Formula	Space group	System	Functional	Remark	Result
SnAu3P7	P2_1/m	sulfur replacing phosphorus, Wyckoff 4f, x = 0.28, y = 0.09, z = 0.2	HSE06	-	trap level Et − Ev (+1/0) 0.46 eV; trap depth Ec − Et (+1/0) 0.01 eV
yttrium scandate (YScO3)	Ibca	magnesium replacing scandium, Wyckoff position 8b at (0.25, 0.25, 0.25)	r2SCAN with HSE06 band edges	-	E_ZPL (electron capture, initial charge 0) 4.60 eV; structural relaxation energy after a defect of charge 0 captures an electron 1.15 eV; mean phonon energy Eph for capture of an electron by the 0 charge state 55 meV; lower limit of the Huang-Rhys parameter for electron capture at q = 0 21.1; classical electron capture barrier ΔEb (initial charge 0) 2.58 eV; Eem (radiative e⁻ capture, initial charge 0) 3.45 eV
diiron silicide (Fe2Si)	P-3m1	(0001) slab, top layer a half-occupied layer of Fe, then Si	r2SCAN	-	mean of the two principal surface stresses (tension positive) 0.2 N/m
lithium ditungstate (Li2W2O7)	P-1	interstitial oxygen	r2SCAN with HSE06 band edges	-	300 K emission peak width (FWHM) for capture of a VBM hole by the -2 charge state 0.68 eV
alpha-beryllium chloride	Ibam	oxygen replacing chlorine	r2SCAN+rVV10 with HSE06 band edges	-	E_ZPL (electron capture, initial charge 0) 5.25 eV; structural relaxation energy after a defect of charge 0 captures an electron 1.60 eV; mean phonon energy Eph for capture of an electron by the 0 charge state 68 meV; lower limit of the Huang-Rhys parameter for electron capture at q = 0 23.7; classical electron capture barrier ΔEb (initial charge 0) 2.08 eV; Eem (radiative e⁻ capture, initial charge 0) 3.65 eV
HgMg2S3	Fdd2	lanthanum replacing mercury	r2SCAN with HSE06 band edges	-	unpaired-electron count n_unp at a net charge of +1 0.00; unpaired-electron count n_unp at a net charge of 0 1; unpaired-electron count n_unp at a net charge of -1 0.00
Y4Zr3O12	P-1	Zr vacancy, site 2i at 0.15 0.6 0.33, in the growth that favours it most	r2SCAN with HSE06 band edges	-	E_f(q = -4, EF = E_VBM) 14.10 eV
ordered Cd0.2Zn0.8Se	I-4m2	nitrogen replacing selenium, Wyckoff 4f, x = 0, y = 0.5, z = 0.65	HSE06	-	trap level Et − Ev (0/−1) 0.08 eV; trap depth Ec − Et (0/−1) 2.03 eV
monoclinic zirconium dioxide	-	complex formed by carbon replacing oxygen and an oxygen vacancy	HSE06	-	metastable trap level Et − Ev (+2/+1) 2.61 eV; metastable trap depth Ec − Et (+2/+1) 2.59 eV; metastable trap level Et − Ev (+1/0) 2.21 eV; metastable trap depth Ec − Et (+1/0) 3.00 eV
BaGeSiS4	P2_1/m	phosphorus replacing silicon, growth conditions most conducive to defect formation	r2SCAN+rVV10 with HSE06 band edges	-	E_f(q = +1, EF = E_VBM) -0.58 eV; E_f(q = 0, EF = E_VBM) 1.66 eV; E_f(q = -1, EF = E_VBM) 3.06 eV
Y4GeO8	Pnma	fluorine replacing oxygen, 4c position, (x, y, z) = (0.12, 0.25, 0.78), growth chemical potentials minimizing the defect's E_form	r2SCAN with HSE06 band edges	further charges may be stable	defect formation enthalpy with the Fermi energy at midgap 0.24 eV
Ga2BaSe4	Cccm	selenium on the gallium site, growth conditions most conducive to defect formation	r2SCAN+rVV10 with HSE06 band edges	-	E_f(q = +3, EF = E_VBM) 0.71 eV; E_f(q = +2, EF = E_VBM) 0.64 eV; E_f(q = +1, EF = E_VBM) 0.53 eV; E_f(q = 0, EF = E_VBM) 1.58 eV; E_f(q = -1, EF = E_VBM) 3.07 eV; E_f(q = -2, EF = E_VBM) 5.25 eV
HgGeSe	Pmn21	(010) surface, ending in Hg over Hg, from the bulk band edges	HSE06	-	electron affinity 4.3 eV
ThSrRb2S4	P2/m	rubidium on the strontium site	r2SCAN+rVV10 with HSE06 band edges	further charges may be stable	trap level Et − Ev (0/−1) 0.81 eV; trap depth Ec − Et (0/−1) 2.39 eV
Tc2CoO8	P-3m1	-	HSE06	-	computed Eg (1L) 3.34 eV
perovskite lanthanum scandate	-	neutral oxygen vacancy, 4c site (0.47, 0.25, 0.6), under O-rich conditions	r2SCAN	-	ΔEf without atomic relaxation 6.96 eV; Δμ_tot 0.0 Bohr magnetons
NaAuI4O12	P1	hydrogen at an interstitial site, chemical potentials set by the host's decomposition products	r2SCAN with HSE06 band edges	-	E_f(q = +1, EF = E_VBM) -1.55 eV; E_f(q = -1, EF = E_VBM) 4.24 eV
(111)-oriented SnCuRhHf surface	F-43m	top layer a half-occupied layer of Sn, then Rh	r2SCAN	-	electron work function 4.7 eV
Co2P	Pnma	(101) surface, ending in CoP over Co	r2SCAN	-	electron work function 4.7 eV
C3H10N2TeZn	Pbcm	(001) surface, ending in H over H and N, from the bulk band edges	HSE06	-	electron affinity 0.3 eV
Pu2TeCl2	R-3m	-	r2SCAN+rVV10	-	energy cost of exfoliation per unit area (ΔE_exf) 14.3 meV/Å^2; E_exfol/atom 45 meV/atom; exfoliation energy from a more stable stacking 18.5 meV/Å^2; monolayer work function 3.42 eV; layer height h from lowest to highest nucleus 6.77 angstrom
chalcopyrite AGSe	-	cobalt replacing gallium	r2SCAN with HSE06 band edges	-	E_ZPL (electron capture, initial charge 0) 0.89 eV; structural relaxation energy after a defect of charge 0 captures an electron 0.12 eV; Eem (radiative e⁻ capture, initial charge 0) 0.77 eV; PL FWHM (300 K, electron capture, initial charge 0) 0.18 eV
aluminum selenide (Al2Se3)	Cc	hydrogen at an interstitial site, growth conditions most conducive to defect formation	r2SCAN with HSE06 band edges	-	E_f(q = +1, EF = E_VBM) 0.26 eV; E_f(q = -1, EF = E_VBM) 3.00 eV
Ba1.25Sr0.75SiO4	Pnma	disordered solid solution	r2SCAN	The cell didn't keep the structure that is given, since the atoms of one kind of site moved 0.26 Å together, so its values are those of a distorted form	energy of mixing 11.2 meV/atom; alloy interaction parameter 0.167 eV per shared site; volumetric mass density 5.10 g/cm³; excess volume over the linear Vegard interpolation between end members 0.9 %